PET-OMat-S (machine-learned potential) gives Lu2AlSi2 (Immm) a softest optical mode frequency at q = 0 (negative if unstable) of 94.20 cm⁻¹.
DFT (PBEsol) predicts that Ga3Al2P4Sb (R3m) has a softest optical mode frequency at q = 0 (negative if unstable) of 40.21 cm⁻¹, a direction-averaged lattice contribution to the thermal conductivity at 300 K of 18.63 W/m·K, a κ_ph(300 K) perpendicular to the c axis of 24.04 W/m·K and an isotropic average of the lattice thermal conductivity tensor at 300 K in the absence of isotopic disorder of 18.96 W/m·K.
HSE06+D3 predicts that PNO2F6 (Cmmm) (at 1 GPa) has a softest optical mode frequency at q = 0 (negative if unstable) of 34.40 cm⁻¹.
PET-MAD-S 1.6+D3(BJ) (machine-learned potential) predicts that SrZnNBr (R-3m) has a softest optical mode frequency at q = 0 (negative if unstable) of -60.06 cm⁻¹.
DFT (PBEsol) predicts that Sr3CuAg2As3 (R32) (at 4 GPa) has a softest optical mode frequency at q = 0 (negative if unstable) of 70.04 cm⁻¹.
DFT (r2SCAN) gives ZnCd4S2Se3 (R3m) (+2% biaxial strain in the (0001) plane) a softest optical mode frequency at q = 0 (negative if unstable) of 26.30 cm⁻¹.
DFT (r2SCAN) gives Na3TeF (Pm-3m) (at 4 GPa) a softest optical mode frequency at q = 0 (negative if unstable) of 134.5 cm⁻¹, an orientationally averaged electronic relative permittivity ε_r,∞ of 3.711, a n_∞ (orientational average) of 1.927 and a refractive index difference n_e − n_o of 0.000.
rVV10 gives Sc2AsPSe8 (P1) (on the lattice of Au2AsPSe8) a softest optical mode frequency at q = 0 (negative if unstable) of 30.67 cm⁻¹.
DFT (r2SCAN) gives Sc2RuCd2 (I4/mmm) (on the lattice of Sc2RuZn2) a softest optical mode frequency at q = 0 (negative if unstable) of 121.6 cm⁻¹.
PET-OMat-S (machine-learned potential) gives Mo6Ge2P (P-62m) a softest optical mode frequency at q = 0 (negative if unstable) of 66.63 cm⁻¹.
MACE-MPA-0 (machine-learned potential) gives MnAu4 (I4/m) a softest optical mode frequency at q = 0 (negative if unstable) of 55.08 cm⁻¹.
DFT (PBEsol) gives Mg2Ga3AlO8 (R3m) a softest optical mode frequency at q = 0 (negative if unstable) of 120.7 cm⁻¹, an orientationally averaged electronic relative permittivity ε_r,∞ of 3.678, a direction-averaged lattice contribution to the thermal conductivity at 300 K of 15.42 W/m·K, a κ_ph(300 K) perpendicular to the c axis of 15.43 W/m·K, a c-axis lattice thermal conductivity at 300 K of 15.40 W/m·K and an isotropic average of the lattice thermal conductivity tensor at 300 K in the absence of isotopic disorder of 15.54 W/m·K.
DFT (PBEsol) gives sodium peroxide (NaO) (P63/mmc) (at 3 GPa) a softest optical mode frequency at q = 0 (negative if unstable) of 115.5 cm⁻¹, an orientationally averaged electronic relative permittivity ε_r,∞ of 2.710, a n_∞ (orientational average) of 1.646 and a refractive index difference n_e − n_o of 0.197.
PET-OMAD-S (machine-learned potential) predicts that LiSnAs (R-3m) has a softest optical mode frequency at q = 0 (negative if unstable) of 62.70 cm⁻¹.
DFT (r2SCAN) predicts that CuAl (P6/mmm) has a softest optical mode frequency at q = 0 (negative if unstable) of 79.89 cm⁻¹.
SevenNet-l3i5 (machine-learned potential) gives potassium tetrafluoroaurate (KAuF4) (I4/mcm) a softest optical mode frequency at q = 0 (negative if unstable) of 46.74 cm⁻¹.